Computed values

Calculations on gold bismuth sulfide (AuBiS₂) in P3m1, #156 with DFT-r2SCAN yield a DOS near E_F (about ±0.2 eV) of 0.245 states/eV per atom and a Fermi velocity averaged over the Fermi surface of 5.253 10⁵ m/s.
With DFT-r2SCAN, we obtain for cadmium tin copper oxide (CdSn₂CuO₄) in P4mm, #99 (remark: doubtful) a DOS near E_F (about ±0.2 eV) of 0.109 states/eV per atom.
With LAK, we obtain for PtSn₄ intermetallic in Ccce, #68 (remark: doubtful) a DOS near E_F (about ±0.2 eV) of 0.271 states/eV per atom.
Calculations on B2 AuZn in Pm3̄m, #221 (P = 15 GPa) with DFT-r2SCAN yield a DOS near E_F (about ±0.2 eV) of 0.213 states/eV per atom and a Fermi velocity averaged over the Fermi surface of 16.10 10⁵ m/s.
With PW91, we obtain for Si in Pm3̄m, #221 ((111) in-plane biaxial strain of -2%) a DOS near E_F (about ±0.2 eV) of 0.408 states/eV per atom and a Fermi velocity averaged over the Fermi surface of 13.29 10⁵ m/s.
With DFT-PBE, we obtain for ordered W₀.₂₅Mo₀.₇₅N in P6̄m2, #187 a DOS near E_F (about ±0.2 eV) of 0.369 states/eV per atom, a Hill shear modulus of 218.7 GPa, a Young's modulus (Voigt–Reuss–Hill average) of 543.3 GPa, an elastic modulus C11 of 618.1 GPa, an elastic modulus C12 of 204.8 GPa and an elastic modulus C13 of 198.1 GPa.
Calculations on zirconium chloride (ZrCl₃) in P6₃/mcm, #193 with DFT-PBE (remark: doubtful) yield a DOS near E_F (about ±0.2 eV) of 0.386 states/eV per atom.
With DFT-PBEsol, we obtain for rutile O₂V a DOS near E_F (about ±0.2 eV) of 0.768 states/eV per atom.
Calculations on dhcp Al in P6₃/mmc, #194 (P = 6 GPa) with DFT-PBEsol yield a DOS near E_F (about ±0.2 eV) of 0.384 states/eV per atom and a Fermi velocity averaged over the Fermi surface of 12.94 10⁵ m/s.
With DFT-PBE, we obtain for cubic CNb a DOS near E_F (about ±0.2 eV) of 0.372 states/eV per atom, a Fermi velocity averaged over the Fermi surface of 8.022 10⁵ m/s, an unscreened plasma energy averaged over polarisation directions of 7.453 eV and a direction-averaged ρλ of 7.175 10⁻¹⁶ Ω m².
Calculations on Sn7Si3 in Imm2 (+1% biaxial strain in the (001) plane) with DFT-PBEsol yield a DOS near E_F (about ±0.2 eV) of 0.508 states/eV per atom, an E_strain of 0.827 meV per atom and an avg. in-plane stress (+ = tension) of 0.543 GPa.
Calculations on Fe₃Pt₂Ni₃ intermetallic in Pmmm, #47 ([100]–[010] shear strain: +4.5%) with DFT-r2SCAN yield a DOS near E_F (about ±0.2 eV) of 0.517 states/eV per atom, a DOS spin polarization near E_F of -48.20 % and a largest on-site spin moment of 3.237 Bohr magnetons.
Calculations on Mn2Ni3Au3 in P-4m2 with LDA (VWN) (remark: doubtful) yield a DOS near E_F (about ±0.2 eV) of 0.296 states/eV per atom and a DOS spin polarization near E_F of 42.31 %.
Calculations on RbTl₂Bi intermetallic in Fm3̄m, #225 with TPSS yield a DOS near E_F (about ±0.2 eV) of 0.176 states/eV per atom and a Fermi velocity averaged over the Fermi surface of 5.705 10⁵ m/s.
With WC, we obtain for palladium platinum telluride (PdPtTe₂) in Pmmm, #47 (uniaxially strained by -1.5% along [001]) a DOS near E_F (about ±0.2 eV) of 0.160 states/eV per atom and a Fermi velocity averaged over the Fermi surface of 6.053 10⁵ m/s.
Calculations on W₂CoNi intermetallic in Pmmm, #47 ((001) in-plane biaxial strain of +2.25%) with PW91 yield a DOS near E_F (about ±0.2 eV) of 0.764 states/eV per atom and a Fermi velocity averaged over the Fermi surface of 3.610 10⁵ m/s.